1. BaZnOSe (P6_3mc): derived from HSE06, and from the study of self-trapping (r²SCAN, with the carrier's self-interaction removed), with any spin-orbit correction calculated band gap, with any spin-orbit shift, less the depth of the self-trapped hole's level 2.46 eV
2. PrVO4 (I4_1/amd): derived from HSE06, and from the study of self-trapping (r²SCAN, with the carrier's self-interaction removed), with any spin-orbit correction (remark: 4f levels left out) calculated band gap, with any spin-orbit shift, less the depth of the self-trapped hole's level 3.61 eV
3. beta-V2O5: derived from HSE06, and from the study of self-trapping (r²SCAN+rVV10, with the carrier's self-interaction removed), with any spin-orbit correction calculated band gap, with any spin-orbit shift, less the depth of the self-trapped hole's level 1.93 eV
4. Ba3Y2F12 (P4/mbm): derived from HSE06, and from the study of self-trapping (r²SCAN, with the carrier's self-interaction removed), with any spin-orbit correction calculated band gap, with any spin-orbit shift, less the depth of the self-trapped hole's level 4.70 eV
5. BeO (F-43m): derived from HSE06, and from the study of self-trapping (r²SCAN, with the carrier's self-interaction removed), with any spin-orbit correction calculated band gap, with any spin-orbit shift, less the depth of the self-trapped hole's level 6.25 eV
6. Na3CuCl4 (Pmn2_1): derived from HSE06, and from the study of self-trapping (r²SCAN, with the carrier's self-interaction removed), with any spin-orbit correction calculated band gap, with any spin-orbit shift, less the depth of the self-trapped hole's level 2.47 eV
7. BaNdGaO4 (P2_12_12_1): derived from HSE06, and from the study of self-trapping (r²SCAN, with the carrier's self-interaction removed), with any spin-orbit correction (remark: 4f levels left out) calculated band gap, with any spin-orbit shift, less the depth of the self-trapped hole's level 3.46 eV
8. GaAlS3 (Pnma): derived from HSE06, and from the study of self-trapping (r²SCAN, with the carrier's self-interaction removed), with any spin-orbit correction calculated band gap, with any spin-orbit shift, less the depth of the self-trapped hole's level 2.90 eV
9. Te2O5 (P2_1): derived from HSE06, and from the study of self-trapping (r²SCAN+rVV10, with the carrier's self-interaction removed), with any spin-orbit correction calculated band gap, with any spin-orbit shift, less the depth of the self-trapped hole's level 1.58 eV
10. Ca2Zr3O8 (C2/m): derived from HSE06, and from the study of self-trapping (r²SCAN, with the carrier's self-interaction removed), with any spin-orbit correction calculated band gap, with any spin-orbit shift, less the depth of the self-trapped hole's level 3.24 eV
11. Ba2ZnGe2S7 (P-421m): derived from HSE06, and from the study of self-trapping (r²SCAN+rVV10, with the carrier's self-interaction removed), with any spin-orbit correction calculated band gap, with any spin-orbit shift, less the depth of the self-trapped hole's level 2.07 eV
12. Y2HfO5 (Cmcm): derived from HSE06, and from the study of self-trapping (r²SCAN, with the carrier's self-interaction removed), with any spin-orbit correction calculated band gap, with any spin-orbit shift, less the depth of the self-trapped hole's level 3.77 eV
13. Y6TeO12 (R-3): derived from HSE06, and from the study of self-trapping (r²SCAN, with the carrier's self-interaction removed), with any spin-orbit correction calculated band gap, with any spin-orbit shift, less the depth of the self-trapped hole's level 2.72 eV
14. (CH7N4)(C3H2O5N5) (P-1): derived from HSE06, and from the study of self-trapping (r²SCAN+rVV10, with the carrier's self-interaction removed), with any spin-orbit correction calculated band gap, with any spin-orbit shift, less the depth of the self-trapped hole's level 1.58 eV
15. AlSbO4 (C2/m): derived from HSE06, and from the study of self-trapping (r²SCAN, with the carrier's self-interaction removed), with any spin-orbit correction calculated band gap, with any spin-orbit shift, less the depth of the self-trapped hole's level 1.74 eV
16. Ba2CuO2Cl (R-3m): derived from HSE06, and from the study of self-trapping (r²SCAN, with the carrier's self-interaction removed), with any spin-orbit correction calculated band gap, with any spin-orbit shift, less the depth of the self-trapped hole's level 2.75 eV
17. Li3Zn2SbO6 (C2/m): derived from HSE06, and from the study of self-trapping (r²SCAN, with the carrier's self-interaction removed), with any spin-orbit correction calculated band gap, with any spin-orbit shift, less the depth of the self-trapped hole's level 2.87 eV
18. Zn2AlO2N (Cmc2_1): derived from HSE06, and from the study of self-trapping (r²SCAN, with the carrier's self-interaction removed), with any spin-orbit correction calculated band gap, with any spin-orbit shift, less the depth of the self-trapped hole's level 2.30 eV
19. Cu2WO4 (P-1): derived from HSE06, and from the study of self-trapping (r²SCAN, with the carrier's self-interaction removed), with any spin-orbit correction calculated band gap, with any spin-orbit shift, less the depth of the self-trapped hole's level 1.95 eV
20. Mg2AsN3 (Cmc2_1): derived from HSE06, and from the study of self-trapping (r²SCAN, with the carrier's self-interaction removed), with any spin-orbit correction calculated band gap, with any spin-orbit shift, less the depth of the self-trapped hole's level 3.26 eV
21. orthorhombic LaYO3 (Pnma): derived from HSE06, and from the study of self-trapping (r²SCAN, with the carrier's self-interaction removed), with any spin-orbit correction calculated band gap, with any spin-orbit shift, less the depth of the self-trapped hole's level 4.79 eV
22. CuBC4N4 (P-43m): derived from HSE06, and from the study of self-trapping (r²SCAN+rVV10, with the carrier's self-interaction removed), with any spin-orbit correction calculated band gap, with any spin-orbit shift, less the depth of the self-trapped hole's level 3.99 eV
23. K3BrCl2 (P-3m1): derived from HSE06, and from the study of self-trapping (r²SCAN, with the carrier's self-interaction removed), with any spin-orbit correction calculated band gap, with any spin-orbit shift, less the depth of the self-trapped hole's level 2.97 eV
24. SrCa2F6 (I4/mmm): derived from HSE06, and from the study of self-trapping (r²SCAN+rVV10, with the carrier's self-interaction removed), with any spin-orbit correction calculated band gap, with any spin-orbit shift, less the depth of the self-trapped hole's level 4.73 eV